- trigonal TlGa₄AlP₆ (P3m1): r2SCAN+SOC volume per atom 21.3 Å³/atom
- orthorhombic In₄AlP₄As (Imm2), under biaxial strain of +1.5% in the (010) plane: HSE06 volume per atom 25.6 Å³/atom
- orthorhombic KNa₂P (Pmmn): WC volume per atom 27.8 Å³/atom
- BeHg2Zn2Te5 (R3m): PET-OMat-S (machine-learned potential) volume per atom 31.0 Å³/atom